| Crystal | Space group | Method | Result |
|---|---|---|---|
| CaAu4Zn2 | I4/mmm, no. 139 | DFT-PBEsol | relative temperature coefficient of the electron-phonon resistivity, d(ln ρ)/dT, at room temperature 0.34 % per K |
| GaGe2Te | P-3m1, no. 164 | hybrid DFT (HSE06) | calculated VBM–CBM gap 0.87 eV |
| PbInI5 | P4/n, no. 85 | r2SCAN+rVV10 | effective mass of electrons 1.04 mₑ |
| KNaAgPS4 | I-4, no. 82 | DFT (r2SCAN) | formation energy per atom -0.85 eV per atom |
| ThZr(CN2)N2 | P-3m1, no. 164 | DFT (r2SCAN) | cell volume per atom 14.6 Å³/atom |
| Sr3Pb5TeBr14 | P21/m, no. 11 | HSE06+D3 | calculated VBM–CBM gap 2.58 eV |
| BaZn3S4 | I-4m2, no. 119 | DFT (r2SCAN) | calculated density 4.43 g/cm3; cohesive energy (E_coh) 3.56 eV per atom |
| Cu3TeI | P-3m1, no. 164 | r2SCAN+rVV10 | net magnetic moment μ 0.00 μ_B/atom |
| Ga(NH2)F2 | C2/m, no. 12 | r2SCAN+rVV10 | formation energy per atom -1.58 eV per atom |
| RbPtTe | P63/mmc | DFT (r2SCAN) | net magnetic moment μ 0.00 μ_B/atom |
| GaTeI | Pmn21, no. 31 | r2SCAN+rVV10 | electron DOS mass 0.64 mₑ; smallest principal value of the conduction-band effective mass tensor 0.21 mₑ; m*_e along the heaviest axis 0.68 mₑ; splitting between the lowest and next conduction bands at the conduction band minimum 0.15 eV; hole DOS mass 1.56 mₑ; effective hole mass m_h* along the direction of smallest mass 0.33 mₑ |
| ScRhGeH | P4/nmm, no. 129 | DFT (r2SCAN) | cell volume per atom 13.4 Å³/atom |
| Sn2AsSe | R-3m, no. 166 | DFT (r2SCAN) | formation energy per atom -0.19 eV per atom |
| Y3Ru3GeAs2 | P-62m | DFT (r2SCAN) | formation energy per atom -1.01 eV per atom |
| Pt2SbTe2 | R3m, no. 160 | r2SCAN+rVV10 | calculated density 10.57 g/cm3; energy above the convex hull of competing phases 51 meV/atom; cohesive energy (E_coh) 4.40 eV per atom; DOS at E_F 0.35 per eV per atom |
| PbSb2O6-type SrSb2O6 | P-31m | DFT (r2SCAN) | electron DOS mass 0.43 mₑ; smallest principal value of the conduction-band effective mass tensor 0.38 mₑ; m*_e along the heaviest axis 0.57 mₑ; splitting between the lowest and next conduction bands at the conduction band minimum 3.00 eV; hole DOS mass 8.47 mₑ; effective hole mass m_h* along the direction of smallest mass 3.08 mₑ |